DFT results

We ran DFT (r2SCAN) on orthorhombic Mg3Ag2Sn3 (Imm2) and found that its photon-energy span of the hyperbolic band is 0.00 eV, its chroma in the L*a*b* color space is 33, its L* colour parameter is 67, its CIELAB a* is 24, its CIELAB b* is -22 and its lowest of the three principal plasma energies is 5.42 eV.

When CuBe (P213) is calculated with isotropic Eliashberg theory in PBEsol, the superconducting transition temperature from isotropic Eliashberg theory is 4.7 K.

When monoclinic LiInP2O7 (P21) is calculated with hybrid DFT (HSE06), the calculated min. direct gap is 6.29 eV.

When monoclinic LiBi2SbO6 (P21/c) is calculated with DFT (r2SCAN), the calculated band gap Eg is 3.50 eV.

When Hg2Ta2O7 (Fd-3m) is calculated with r2SCAN, of the electrons alone, at long wavelengths, the birefringence Δn is 0.000 and the index of refraction (n) is 2.479.

We ran PBEsol, harmonic on TaSiSb (P4/nmm) (element: Sb) and found that its lowest Γ-point optical phonon frequency (PBEsol, negative if imaginary) is 89 1/cm, its GGA-PBEsol frequency of the top Gamma-point phonon excluding the LO shift is 367 1/cm, its lowest phonon frequency at cell-doubling q-points (PBEsol, negative if imaginary) is 62 1/cm, its most negative phonon frequency (PBEsol, 0 if no imaginary modes) is 0 1/cm, its highest phonon frequency calculated with PBEsol is 399 1/cm and its centroid of the PBEsol phonon density of states is 206 1/cm.

When Hg5Re2O10 (P21/c) is calculated with r2SCAN+rVV10, the V/N is 17.1 Å³ per atom.

When fluorite CdF2 (Fm-3m) is calculated with r2SCAN+rVV10 with independent particles and HSE06's gap, where absorption reaches 1 per μm (remark: by direct transitions alone, 0.78 eV above the indirect gap), the photon energy at α = 1 × 10⁴ cm⁻¹ is 6.04 eV.

We ran r2SCAN+rVV10 on Cu3Te2Se (Pmmn) and found that its ρ is 6.83 g cm⁻³, its decomposition energy ΔEd (compound minus competing phases) is 13 meV atom⁻¹, its atomisation energy per atom is 3.45 eV per atom and its density of states at the Fermi energy is 0.33 per eV per atom.

When monoclinic Ge2P2S6 (P21/c) (start: r²SCAN) is calculated with GW (G₀W₀@r2SCAN), the calculated band gap Eg is 3.23 eV.

When orthorhombic Cs2HfP2 (Ibam) is calculated with DFT (r2SCAN), the ion-clamped dielectric constant is 5.50.

We ran rev-vdW-DF2 on orthorhombic TaWS4 (Pmm2) and found that its calculated band gap Eg is 0.00 eV.

When SrCa(TeO3)2 (P21/m) is calculated with DFT (r2SCAN), the ρ is 4.90 g cm⁻³, the decomposition energy ΔEd (compound minus competing phases) is 34 meV atom⁻¹ and the atomisation energy per atom is 4.63 eV per atom.

When orthorhombic Li4FeAs2 (Pma2) is calculated with DFT (r2SCAN), the E_form is -0.62 eV per atom.

We ran Boltzmann equation in PET-MAD, on a structure that the potential relaxed and DFT didn't on rhombohedral YBO3 (R-3c) (temperature: 300) and found that its coherence fraction κC/κL at room temperature (MLIP, BTE) is 5 %, its 4ph share of the total scattering rate of heat-carrying phonons at room temperature (phonon BTE with an ML potential) is 7 % and its phonon MFP at 50% of cumulative κL at room temperature from the Boltzmann transport equation with an MLIP is 15.0 nm.

We ran DFT (r2SCAN) on cubic VMnRu2 (Fm-3m) and found that its net magnetic moment μ is 1.01 μB per atom.